{"compound": "ordered Na₂S₀.₅Se₀.₅", "space_group": "Amm2", "method": "r2SCAN+D3(BJ)", "volume [Å³/atom]": 21}
{"compound": "TiTaSiGe", "space_group": "Pmmm", "method": "PET-OMat-S (machine-learned potential)", "formation energy [eV/atom]": -0.3}
{"compound": "cubic BaZrO3", "space_group": "Pm-3m", "method": "RPBE", "electron effective mass [m_e]": 0.53}
{"compound": "FeNiTi2O6", "space_group": "R3", "system": "+2% biaxial strain in the (0001) plane, other dimensions held", "method": "GGA-PBE", "mean distance to the nearest neighbour [Å]": 1.948, "shortest distance from Ni to its first shell of neighbours [Å]": 2.124, "longest distance from Ni to its first shell of neighbours [Å]": 2.150}